| Compound | System | Theory | Remark | Result |
|---|---|---|---|---|
| Langmuir–Hinshelwood step cyclo[C(CHCH2)CHCHCHCH](a) + O(a) → cyclo[C(CHCH)CHCHCHCH](a) + OH(a) over Mo(110) | - | harmonic transition-state theory on optB88-vdW//rev-vdW-DF2 | the same calculation in rev-vdW-DF2 missed its lab check on barriers | log10 of the forward rate constant in s⁻¹ (200 °C, per site at unit coverages) -0.8; log10 of the forward rate constant in s⁻¹ (300 °C, per site at unit coverages) 1.6; log10 of the forward rate constant in s⁻¹ (400 °C, per site at unit coverages) 3.3; log10 of the backward rate constant in s⁻¹ (300 °C, per site at unit coverages) 8.1 |
| loss of one N atom from adsorbed HCN to the Al/Sc-terminated Al3Sc(111) surface, leaving CH* and N* | - | harmonic transition-state theory on RPBE//rev-vdW-DF2 | - | log10 of the forward rate constant in s⁻¹ (200 °C) 6.0; log10 of the forward rate constant in s⁻¹ (300 °C) 7.3; log10 of the forward rate constant in s⁻¹ (400 °C) 8.2; log10 of the backward rate constant in s⁻¹ (300 °C, per site at unit coverages) 2.9; log10 of the reaction probability per collision from the gas (300 °C) -2.0 |
| surface decomposition of SiF3N(CH3)2* to SiF2N(CH3)2* + F* on the Si termination of NiSi2(111) | - | harmonic transition-state theory on RPBE//rev-vdW-DF2 | DFT didn't follow the whole path; the reactant is unbound in this method, so this means little | log10 of the forward rate constant in s⁻¹ (200 °C) 0.1; log10 of the forward rate constant in s⁻¹ (300 °C) 2.0; log10 of the forward rate constant in s⁻¹ (400 °C) 3.2 |
| CH2CO* → CH2* + CO* on Ir(111) | - | harmonic transition-state theory on rev-vdW-DF2 | this method missed its lab check on barriers | log10 of the forward rate constant in s⁻¹ (200 °C) 9.0; log10 of the forward rate constant in s⁻¹ (300 °C) 9.9; log10 of the forward rate constant in s⁻¹ (400 °C) 10.5; log10 of the backward rate constant in s⁻¹ (300 °C, per site at unit coverages) 1.1; log10 of the reaction probability per collision from the gas (300 °C) 0.0 |
| reaction Ir(cyclo[C(CHCH3)CHCHCHCH])(cod)* → Ir(cod)* + cyclo[C(CHCH3)CHCHCHCH]* on Si-terminated IrSi(011) (axes b < a < c) | cod: 1,5-cyclooctadiene | harmonic transition-state theory on optB88-vdW//rev-vdW-DF2 | the same calculation in rev-vdW-DF2 missed its lab check on barriers; no saddle was found on the path | log10 of the forward rate constant in s⁻¹ (200 °C) 11.0; log10 of the forward rate constant in s⁻¹ (300 °C) 11.5; log10 of the forward rate constant in s⁻¹ (400 °C) 11.9; log10 of the backward rate constant in s⁻¹ (300 °C, per site at unit coverages) 2.0 |
| fragmentation of surface-bound Al(N(CH3)2)F2 into AlF2 and N(CH3)2 adsorbates on the aluminum-terminated (110) facet of Al3Ti | - | harmonic transition-state theory on r2SCAN+rVV10//rev-vdW-DF2 | the same calculation in rev-vdW-DF2 missed its lab check on barriers | log10 of the forward rate constant in s⁻¹ (200 °C) 2.5; log10 of the forward rate constant in s⁻¹ (300 °C) 4.4; log10 of the forward rate constant in s⁻¹ (400 °C) 5.7; log10 of the backward rate constant in s⁻¹ (300 °C, per site at unit coverages) 7.8; log10 of the reaction probability per collision from the gas (300 °C) 0.0 |
| scission of CH2* into CH* and H* on γ-TiAl(110) terminated by Al | - | harmonic transition-state theory on rev-vdW-DF2 | this method missed its lab check on barriers | log10 of the forward rate constant in s⁻¹ (200 °C) 9.4; log10 of the forward rate constant in s⁻¹ (300 °C) 10.1; log10 of the forward rate constant in s⁻¹ (400 °C) 10.5; log10 of the backward rate constant in s⁻¹ (300 °C, per site at unit coverages) 5.9 |
| CH3C(CH3)OH(a) → CH3C(CH3)O(a) + H(a) on the Ni(111) facet | - | harmonic transition-state theory on r2SCAN+rVV10//rev-vdW-DF2 | the same calculation in rev-vdW-DF2 missed its lab check on barriers | log10 of the forward rate constant in s⁻¹ (200 °C) 6.7; log10 of the forward rate constant in s⁻¹ (300 °C) 7.8; log10 of the forward rate constant in s⁻¹ (400 °C) 8.6; log10 of the backward rate constant in s⁻¹ (300 °C, per site at unit coverages) 0.8 |
| the reaction CH2C(O)O* → CH2CO* + O* on Pt(111) | - | harmonic transition-state theory on rev-vdW-DF2 | this method missed its lab check on barriers | log10 of the forward rate constant in s⁻¹ (200 °C) 3.7; log10 of the forward rate constant in s⁻¹ (300 °C) 5.4; log10 of the forward rate constant in s⁻¹ (400 °C) 6.6; log10 of the backward rate constant in s⁻¹ (300 °C, per site at unit coverages) 5.0 |
| the reaction Ta(NH)Br2* → Ta(HBr)NBr* on N-terminated ε-TaN(10-11) | - | harmonic transition-state theory on RPBE//rev-vdW-DF2 | only an estimate, as no saddle converged | log10 of the forward rate constant in s⁻¹ (200 °C) -11.0; log10 of the forward rate constant in s⁻¹ (300 °C) -6.6; log10 of the forward rate constant in s⁻¹ (400 °C) -3.6; log10 of the backward rate constant in s⁻¹ (300 °C) 10.9 |
| surface decomposition of CH3CH2CH2C* to CH3CH2CHC* + H* on the Si termination of NbSi2(10-12) | - | harmonic transition-state theory on optB88-vdW//rev-vdW-DF2 | the same calculation in rev-vdW-DF2 missed its lab check on barriers | log10 of the forward rate constant in s⁻¹ (200 °C) 5.0; log10 of the forward rate constant in s⁻¹ (300 °C) 6.3; log10 of the forward rate constant in s⁻¹ (400 °C) 7.3; log10 of the backward rate constant in s⁻¹ (300 °C, per site at unit coverages) 5.6 |
| reaction Mo((CH3)3CN)(N(CH3)2)* → Mo((CH3)3CN)* + N(CH3)2* on Mo/N-terminated β-Mo2N(001) | - | harmonic transition-state theory on RPBE//rev-vdW-DF2 | the program warned about an electronic state | log10 of the forward rate constant in s⁻¹ (200 °C) -1.3; log10 of the forward rate constant in s⁻¹ (300 °C) 1.2; log10 of the forward rate constant in s⁻¹ (400 °C) 2.9; log10 of the backward rate constant in s⁻¹ (300 °C, per site at unit coverages) 10.9 |
| N2H4* → 2 NH2* on NH-precovered Rh(111) (4.0 NH/nm²) | simulation cell of 1.01 nm² in the surface plane | harmonic transition-state theory on rev-vdW-DF2 | this method missed its lab check on clean surfaces' barriers | log10 of the forward rate constant in s⁻¹ (200 °C) 8.6; log10 of the forward rate constant in s⁻¹ (300 °C) 9.2; log10 of the forward rate constant in s⁻¹ (400 °C) 9.7; log10 of the backward rate constant in s⁻¹ (300 °C, per site at unit coverages) -0.8 |
| cyclo[CH(SiH)CHCHCHCH](ads) → C5H5(ads) + SiH(ads) over Si-terminated Mo3Si (110) | - | harmonic transition-state theory on optB88-vdW//rev-vdW-DF2 | the same calculation in rev-vdW-DF2 missed its lab check on barriers | log10 of the forward rate constant in s⁻¹ (200 °C) 7.6; log10 of the forward rate constant in s⁻¹ (300 °C) 8.4; log10 of the forward rate constant in s⁻¹ (400 °C) 9.1; log10 of the backward rate constant in s⁻¹ (300 °C, per site at unit coverages) 6.9 |
| dissociation of adsorbed SiBrCl into adsorbed SiBr and Cl on Si/Ti-terminated C54 TiSi2(131) (a < b < c setting) | - | harmonic transition-state theory on optB88-vdW//rev-vdW-DF2 | the same calculation in rev-vdW-DF2 missed its lab check on barriers | log10 of the forward rate constant in s⁻¹ (200 °C) 12.3; log10 of the forward rate constant in s⁻¹ (300 °C) 12.3; log10 of the forward rate constant in s⁻¹ (400 °C) 12.3 |
| SiClCH2CHCH2(ads) → CH2CHCH2(ads) + SiCl(ads) on mixed-terminated (Co/Si) CoSi(100) | - | harmonic transition-state theory on r2SCAN+rVV10//rev-vdW-DF2 | the same calculation in rev-vdW-DF2 missed its lab check on barriers; the slab's lower magnetic state isn't used | log10 of the forward rate constant in s⁻¹ (200 °C) 2.6; log10 of the forward rate constant in s⁻¹ (300 °C) 4.4; log10 of the forward rate constant in s⁻¹ (400 °C) 5.7; log10 of the backward rate constant in s⁻¹ (300 °C, per site at unit coverages) 7.1 |